{"compound": "ordered GeTe0.5Se0.5", "space_group": "Pm", "method": "r2SCAN + SOC", "remark": "The undoped crystal's own electrons and holes change the coefficient by 10 μV/K or more up to 10¹⁸ per cm³ at 300 K, up to 10¹⁹ at 600 K and up to 10²⁰ at 900 K, and the second set's often at heavier doping and lower temperature too. Those values hang on the gap, and on giving electrons and holes the same relaxation time. r2SCAN usually makes a gap too narrow. HSE06 gives these bands a gap of 0.11 eV", "electrical conductivity divided by relaxation time (undoped, third-best conducting axis, 300 K) [×10¹⁸ per Ω m s]": 0.35, "electrical conductivity divided by relaxation time (undoped, third-best conducting axis, 600 K) [×10¹⁸ per Ω m s]": 1.5, "electrical conductivity divided by relaxation time (undoped, third-best conducting axis, 900 K) [×10¹⁸ per Ω m s]": 3.5}
{"compound": "tolovkite (IrSbS)", "method": "r2SCAN + SOC", "intrinsic σ/τ at 900 K [×10¹⁸ per Ω m s]": 0.0013}